Calculated properties

| compound | symmetry | system | method | remark | ¹⁷O A-tensor eigenvalue of smallest magnitude [MHz] | intermediate-magnitude principal value of the ¹⁷O hyperfine tensor [MHz] | ¹⁷O A-tensor eigenvalue of largest magnitude [MHz] | core-polarisation term of the isotropic ¹⁷O HFCC [MHz] |
|---|---|---|---|---|---|---|---|---|
| cubic O$_{3}$Y$_{2}$ | - | (Si$_\text{Y}$ + Ca$_\text{Y}$) complex, charge -1, spin 1/2, on the Y site with 6 O at a mean 2.28 Å and the Y site with 6 O at a mean 2.28 Å, about C1 symmetry, nucleus: O with 4 Y at 2.21 to 2.30 Å, 4.18 Å from the atom with the most spin | DFT-HSE06 | this charge is never the stable one | -11.4 | -11.8 | -19.6 | 1.59 |
| beta-Ga2O3 | C2/m | In on Ga's site next to a vacancy of O, charge +1, spin 1/2, on the Ga site with 4 O at a mean 1.84 Å and the O site with 3 Ga at a mean 1.91 Å, about Cs symmetry, nucleus: O with 3 Ga at 1.84 to 1.97 Å, 3.05 Å from the atom with the most spin, mean of 2 alike | DFT-HSE06 | this charge is never the stable one | -12.9 | -13.0 | -23.3 | 2.55 |
| ordered Hf$_{0.5}$Zr$_{0.5}$O$_{2}$ | Pc | (F$_\text{O}$ + C$_\text{O}$) complex, polar orthorhombic phase, Hf and Zr in alternate (001) planes, charge 0, spin 1/2, on the O site with 1 Hf and 2 Zr at a mean 2.11 Å and the O site with 2 Hf and 2 Zr at a mean 2.19 Å, about C1 symmetry, nucleus: O with 2 Hf at 2.12 to 2.23 Å and 2 Zr at 2.15 to 2.27 Å, 2.55 Å from the atom with the most spin | DFT-HSE06 | this charge is never the stable one | -14.4 | -14.5 | -39.7 | 6.45 |
| MgO | Fm-3m | Na on Mg's site next to Ti on Mg's site, charge -1, spin 1, about C2v symmetry, nucleus: O with 6 Mg at 2.10 to 2.11 Å, 4.72 Å from the atom with the most spin, mean of 4 alike | DFT-HSE06 | - | -0.21 | -0.21 | -0.58 | 0.02 |